Simulation summary

## magnesium oxide (No. 225), rhodium substitutional on magnesium (RhMg), charge 0, spin 1/2, about D4h symmetry, nucleus: Mg with 6 O at 2.09 to 2.13 Å, 2.98 Å from the atom with the most spin, mean of 8 alike
HSE06 results
²⁵Mg NQCC: 1.82 MHz
asymmetry of the EFG tensor: 0.02
N↑ − N↓ in the atom's Voronoi cell: -0.002 electrons